Calculated properties

## OH-terminated SiO₂(101) (α-cristobalite, single silanols, 4.9 OH nm⁻²), etch step (*O)3Hf(OH) + HCl(g) → (*O)3HfCl + H2O(g) (HCl replacing OH; Hf in place of the reacting Si atom), cell area 1.63 nm²
HSE06-D3(BJ)//r2SCAN+rVV10 with a ωB97M-V cluster correction results
remark: r2SCAN+rVV10 missed its lab check on barriers; a higher saddle may lie on the way; the saddle covers only a later part of the step
Ea from the start of the path: 0.60 eV
saddle-point energy relative to the separated-reactant asymptote: -0.91 eV
maximum energy increase from any state to any later state along the reaction path, counting desorption: 1.10 eV

## (0001)-oriented α-Al₂O₃ with a hydroxylated surface, 15.3 bridge-bonded OH per nm², reaction O-H* + Ta(NMe2)5 → O-Ta(NMe2)4* + HNMe2 (first ligand exchange), 1.37 nm² supercell
ωB97M-V//r2SCAN+rVV10 results
remark: r2SCAN+rVV10 missed its lab check on barriers
ΔE‡ (from the adsorbed state): 1.32 eV
ΔETS with reactants at infinite separation as reference: 0.34 eV
reverse activation energy from the adsorbed products: 0.16 eV

## clean MgO(100) surface, etch step CH3Cl(g) → CH3 (on 1 O) + Cl (on 1 Mg) (CH3Cl breaking its C-Cl bond), cell area 1.41 nm²
r2SCAN+rVV10 results
remark: not checked against measurements
barrier height ΔE‡ above the adsorbed pre-reaction complex: 1.75 eV
saddle-point energy relative to the separated-reactant asymptote: 1.35 eV
reverse activation barrier: 1.73 eV
overall activation energy (maximum energy increase from any state to any subsequent state): 1.75 eV

## clean Si(001)-(2×1) apart from the reaction site, reaction PH2* → PH* + H* (decomposition of an adsorbed fragment; the group's H moves to a surface Si atom that is three or more bonds from its site, and its P atom bonds to a surface Si atom that is bonded to its site) at neighbouring atoms of two dimers in one row (Si-PH2 and Si-H), 2.36 nm² supercell
HSE06-D3(BJ)//r2SCAN+rVV10 results
remark: r2SCAN+rVV10 missed its lab check on barriers; a state with two lone dangling bonds may have a lower, spin-polarized form; the reference surface isn't in its lowest form
activation energy barrier (Ea): 0.80 eV
barrier for the reverse reaction: 1.87 eV

## hydroxylated anatase TiO₂(001) with 4.7 terminal OH/nm², reaction OH* + CF3COOH → O2CCF3* + H2O (surface group's replacement), 1.28 nm² supercell
RPBE//r2SCAN+rVV10 results
remark: not checked against measurements; a higher saddle may lie on the way; the saddle covers only a later part of the step
ΔE‡ (from the adsorbed state): 0.57 eV
ΔETS with reactants at infinite separation as reference: 0.36 eV
reverse activation energy from the adsorbed products: -0.11 eV
energetic span δE, max(Ej − Ei) with state j after state i, desorption included: 0.74 eV

## otherwise clean Si₀.₂₅Ge₀.₇₅(001)-2x1, reaction H* + H* → H2(g) (recombinative desorption) at the two atoms of one dimer (Si-H and Si-H), 2.51 nm² supercell
rev-vdW-DF2//r2SCAN+rVV10 results
remark: r2SCAN+rVV10 missed its lab check on barriers; one random arrangement of the alloy
activation energy barrier (Ea): 2.26 eV
reverse activation energy from the adsorbed products: 0.63 eV

## Rh(111) surface, no adsorbates or surface termination groups, reaction N2H4 → NHNH2* + H* (dissociative adsorption), 0.99 nm² supercell
r2SCAN+rVV10 results
remark: this method missed its lab check on barriers; r2SCAN+rVV10's magnetism here may be an artefact
ΔE‡ (from the adsorbed state): 0.89 eV
ΔETS with reactants at infinite separation as reference: -0.84 eV
barrier for the reverse reaction: 0.84 eV

## a-HfO₂ (6.7 OH/nm²), reaction OH* + CF3C2H4SH → C3H4F3S* + H2O, surface cell area 1.19 nm²
ωB97M-V//r2SCAN+rVV10 results
remark: r2SCAN+rVV10 missed its lab check on barriers; one patch of a glass that a learned potential made
barrier height measured from the adsorbed state: 0.26 eV
ΔE‡ relative to the separated reactants: -0.91 eV

## H-covered GaN(0001) with a 2×2 N-adatom reconstruction, reaction GaCl3(g) + H* → GaCl2* + HCl(g) (exchange with a surface group; the molecule's Cl atom bonds to the surface group's H atom, and the rest of the molecule stays on the surface) at a surface N adatom, 1.05 nm² supercell
r2SCAN+rVV10 results
remark: not checked against measurements; the saddle may be that of another motion
ΔE‡ (from the adsorbed state): 3.30 eV
ΔETS with reactants at infinite separation as reference: -0.04 eV
reverse activation energy from the adsorbed products: 0.00 eV
energetic span δE, max(Ej − Ei) with state j after state i, desorption included: 3.79 eV

## β-Si3N4(0001) with 6.0 NH2 and 6.0 NH per nm², reaction N-AlMe2* + NH3 → N-AlMe(NH2)* + CH4 (co-reactant's ligand exchange; following N-H* + AlMe3 → N-AlMe2* + CH4; the grafted Al is bonded to one N and two NH2 of the surface), 1.50 nm² cell
r2SCAN+rVV10 results
remark: this method missed its lab check on barriers
ΔE‡ (from the adsorbed state): 1.67 eV
ΔETS with reactants at infinite separation as reference: 1.26 eV
reverse activation energy from the adsorbed products: 2.29 eV

## Si(001)-(2×1) with its surface layer replaced by Ge, otherwise H-covered, reaction GeH2* → Ge* + H2(g) (elimination from an adsorbed fragment; the group's H leaves with one of its own H atoms) bridging neighbouring atoms of two dimers in one row (Ge and Ge), 2.36 nm² supercell
rev-vdW-DF2//r2SCAN+rVV10 results
remark: not checked against measurements; a lower path may exist
activation energy barrier (Ea): 1.46 eV
reverse activation energy from the adsorbed products: 1.19 eV

## amorphous form of AlOF, ligand transfer F* + TiCl4 → Cl* + TiFCl3, which hands Cl to a top Al atom (originally bonded to 4 F and 2 O), 1.39 nm² supercell
ωB97M-V//r2SCAN+rVV10 results
remark: r2SCAN+rVV10 missed its lab check on barriers; a higher saddle may lie on the way; a lower path may exist; one site of one small amorphous model; the barrier may be largely the molecule's release from another site; the starting site has a lower form
barrier height measured from the adsorbed state: 1.58 eV
saddle-point energy relative to the separated reactants: 0.04 eV
reverse activation energy from the adsorbed products: 0.60 eV

## otherwise clean Ge(001)-2x1, the first atom's dimer partner being one P atom, reaction H* + H* → H2(g) (recombinative desorption) at neighbouring atoms of two dimers in one row (Ge-H and Ge-H), 2.56 nm² supercell
rev-vdW-DF2//r2SCAN+rVV10 results
remark: r2SCAN+rVV10 missed its lab check on barriers
activation energy barrier (Ea): 1.33 eV
reverse activation energy from the adsorbed products: 0.42 eV

## bare Ge(001)-(2×1) surface, biaxial strain −3.0%, reaction SiH3CH3(g) → SiH2CH3* + H* (dissociative adsorption) at the two atoms of one dimer (bare Ge and bare Ge), 2.41 nm² supercell
HSE06-D3(BJ)//r2SCAN+rVV10 results
remark: r2SCAN+rVV10 missed its lab check on barriers
ΔE‡ (from the adsorbed state): 0.76 eV
ΔETS with reactants at infinite separation as reference: 0.13 eV
barrier for the reverse reaction: 1.83 eV
overall activation energy, largest rise from any state to a later one: 0.76 eV

## methylated silica glass (SiCOH) with three Si atoms for every two methyl groups (simulation cell Si₂₇C₁₈O₄₅H₅₄), reaction Si-CH3 + HBr → Si-Br + CH4 of one molecule with one Si-CH3 bond, at the bond site of the lowest-energy saddle point identified
r2SCAN+rVV10 results
remark: barely checked against measurements; the glass is a bond-switching model; probably about 0.2 eV too low, to judge by coupled cluster on molecules
reaction barrier measured from the molecule's most stable state beside the bond: 1.53 eV

## Cu₂O(100) with a bridging OH density of 5.6 nm⁻², as a model of the native oxide on Cu, reaction O-H* + MoF6 → O-MoF5* + HF, surface cell area 1.43 nm²
r2SCAN+rVV10 results
remark: this method missed its lab check on barriers; a spin crossing wasn't calculated; a structure isn't fully relaxed; an electron probably moves on adsorption; the adsorbed molecule is an ion
barrier height measured from the adsorbed state: 0.80 eV

## glassy SiO_x at x = 1.75 (Si₄₀O₇₀ structural model), reaction Si-Si + H2O → Si-OH + H-Si of one molecule with one Si-Si bond, at the bond site of the lowest-energy saddle point identified
PBE0-D3(BJ) on r2SCAN+rVV10 geometries results
remark: barely checked against measurements; the glass is a bond-switching model; probably about 0.2 eV too low, to judge by coupled cluster on molecules
reaction barrier measured from the molecule's most stable state beside the bond: 2.16 eV

## Re(0001) with 1.0 F/nm² on the terrace, etch step *ReF + *F → ReF2(g) (the Re is an adatom, and takes F from the terrace), 1.05 nm² supercell
rev-vdW-DF2//r2SCAN+rVV10 results
remark: not checked against measurements; a higher saddle may lie on the way
forward activation energy: 0.58 eV
reverse activation energy from the adsorbed products: 0.71 eV

## Ir(111) surface, no adsorbates or surface termination groups, reaction AlMe2(OiPr) → AlMe(OiPr)* + Me* (dissociative adsorption), 1.02 nm² supercell
r2SCAN+rVV10 results
remark: this method missed its lab check on barriers
ΔE‡ (from the adsorbed state): 0.05 eV
ΔETS with reactants at infinite separation as reference: -2.87 eV
barrier for the reverse reaction: 0.02 eV

## fluorinated β-Ga₂O₃(010) with 11.6 F/nm², ligand transfer F* + HCl → Cl* + HF, which hands Cl to a top Ga atom (originally bonded to 3 F and 2 O), 1.37 nm² supercell
rev-vdW-DF2//r2SCAN+rVV10 results
remark: r2SCAN+rVV10 missed its lab check on barriers; a higher saddle may lie on the way; the saddle covers only a later part of the step; the saddle may be that of another motion; the surface is metastable, as it has a lower form
Ea from the initial state of the path: 0.10 eV
saddle-point energy relative to the separated reactants: -0.53 eV
highest overall barrier between any state and a later state, with the desorption step counted: 0.92 eV

## clean TiN(100), reaction EtSH → SEt* + H* (by S-H scission, with the H going to the surface's N; EtSH = ethanethiol), surface cell area 1.16 nm²
r2SCAN+rVV10 results
remark: this method missed its lab check on barriers
barrier height measured from the adsorbed state: 0.28 eV
ΔE‡ relative to the separated reactants: -0.57 eV

## hydroxylated bixbyite In2O3(111), with 3.4 bridging OH per nm², reaction O-H* + O-InMe2* → (O)2InMe* + CH4 (later ligand exchange; following O-H* + InMe3 → O-InMe2* + CH4; the grafted In is bonded to one O and one OH of the surface), 1.78 nm² cell
HSE06-D3(BJ)//r2SCAN+rVV10 results
remark: r2SCAN+rVV10 missed its lab check on barriers; a lower path may exist
activation energy barrier (Ea): 1.56 eV
Eb,rev from an intermediate state: 0.99 eV

## a-InGaZnO₄ with 6.9 OH/nm², reaction O-Sn(OMe)3* + H2O → O-Sn(OH)(OMe)2* + MeOH (co-reactant's ligand exchange; following O-H* + Sn(OMe)4 → O-Sn(OMe)3* + MeOH; the grafted Sn is bonded to one O and one OH of the surface), 1.16 nm² supercell
RPBE//r2SCAN+rVV10 results
remark: r2SCAN+rVV10 missed its lab check on barriers; a higher saddle may lie on the way; one patch of a glass that a learned potential made; the barrier may be largely the molecule's release from another site
ΔE‡ (from the adsorbed state): 0.69 eV
ΔETS with reactants at infinite separation as reference: 0.42 eV
reverse activation energy from the adsorbed products: 0.70 eV
energetic span δE, max(Ej − Ei) with state j after state i, desorption included: 0.69 eV

## Ru(0001) surface, no adsorbates or surface termination groups, reaction Ni(CO)4 → Ni(CO)3* + CO* (dissociative adsorption), 1.01 nm² supercell
RPBE//r2SCAN+rVV10 results
remark: r2SCAN+rVV10 missed its lab check on barriers; a higher saddle may lie on the way; a lower path may exist; other bonds change too
activation barrier relative to the start of the reaction pathway: 0.00 eV
ΔETS with reactants at infinite separation as reference: -2.20 eV
barrier for the reverse reaction: 0.01 eV